Computed values

Crystal	Space group	Method	Remark	Result	measured
SbI3Cl8	#2	r2SCAN+rVV10	-	theoretical lowest direct bandgap 1.42 eV; theoretical fundamental gap including spin–orbit effects 1.35 eV	-
zinc diarsenide	#96	HSE	-	theoretical lowest direct bandgap 1.80 eV; theoretical fundamental gap including spin–orbit effects 1.72 eV	ZnAs2 (P21/c): band gap 0.92 eV, band gap 0.9 eV (298 K)
Cs2Ho2PuSe6	#12	r2SCAN+rVV10	4f levels left out	theoretical lowest direct bandgap 0.75 eV	-
lead sulfide	#194	HSE	-	theoretical lowest direct bandgap 1.93 eV; theoretical fundamental gap including spin–orbit effects 1.15 eV; theoretical lowest direct bandgap including spin-orbit interaction 1.15 eV	PbS (phase not stated): band gap 0.4 eV (195 K); PbS (rocksalt, Fm-3m): smallest direct gap 0.41 eV (300 K)
bütschliite K2Ca(CO3)2	-	HSE	-	theoretical lowest direct bandgap 6.35 eV; theoretical fundamental gap including spin–orbit effects 6.35 eV	-
LiP	P21/c	HSE	-	theoretical lowest direct bandgap 1.79 eV; theoretical fundamental gap including spin–orbit effects 1.49 eV	-
SrMn4O8	#12	GW (G0W0 from r2SCAN)	-	theoretical lowest direct bandgap 2.86 eV; theoretical fundamental gap including spin–orbit effects 2.46 eV; VBM splitting between the two spin channels 1.93 eV; absolute energy difference between the majority- and minority-spin CBMs 0.15 eV; quasiparticle renormalization factor Z at the VBM 0.71; Z_CBM 0.71	-
Nd2ZrSe5	Pnma	HSE	4f levels left out	theoretical lowest direct bandgap 1.40 eV	-
RaZrO3	Pm-3m	HSE	-	theoretical lowest direct bandgap 4.84 eV; theoretical fundamental gap including spin–orbit effects 4.65 eV; theoretical lowest direct bandgap including spin-orbit interaction 4.68 eV	-
KLi3Ca4Cl12	Im-3	HSE	-	theoretical lowest direct bandgap 6.91 eV; theoretical fundamental gap including spin–orbit effects 6.78 eV	-
Tl4GeS4	#9	HSE	-	theoretical lowest direct bandgap 2.50 eV; theoretical fundamental gap including spin–orbit effects 2.11 eV; theoretical lowest direct bandgap including spin-orbit interaction 2.28 eV	Tl4GeS4 (phase not stated): band gap 2.1 eV
C7H10AgN3O3	#2	HSE	-	theoretical lowest direct bandgap 3.80 eV; theoretical fundamental gap including spin–orbit effects 3.70 eV	-
YNpO4(OH)2	#2	HSE	-	theoretical lowest direct bandgap 3.16 eV; theoretical fundamental gap including spin–orbit effects 2.89 eV; theoretical lowest direct bandgap including spin-orbit interaction 2.92 eV	-
C13H19N5O3	#2	HSE	-	theoretical lowest direct bandgap 4.75 eV; theoretical fundamental gap including spin–orbit effects 4.71 eV	-
C6H4LiNO3	#15	HSE	-	theoretical lowest direct bandgap 3.94 eV; theoretical fundamental gap including spin–orbit effects 3.86 eV	-
C10H8Er2N4O14S	#15	HSE	4f levels left out	theoretical lowest direct bandgap 4.64 eV	-
RbK2InBr4	#10	HSE	-	theoretical lowest direct bandgap 3.99 eV; theoretical fundamental gap including spin–orbit effects 3.91 eV	-
RaCeCl4	#15	HSE	-	theoretical lowest direct bandgap 1.01 eV	-
Eu3O4Br	Cmcm	HSE	-	theoretical lowest direct bandgap 3.00 eV	-
Si2As2O7	#2	r2SCAN+rVV10	-	theoretical lowest direct bandgap 5.04 eV	-
CsZrPS5	#2	HSE	-	theoretical lowest direct bandgap 2.83 eV; theoretical fundamental gap including spin–orbit effects 2.72 eV	-
Pb2PaVO6	P21/c	HSE	-	theoretical lowest direct bandgap 2.57 eV; theoretical fundamental gap including spin–orbit effects 2.46 eV	-
SrMgBiH	#129	r²SCAN	-	theoretical lowest direct bandgap 1.37 eV; theoretical fundamental gap including spin–orbit effects 0.38 eV	-
RbLuGeS3	#11	r2SCAN+rVV10	-	theoretical lowest direct bandgap 1.47 eV	-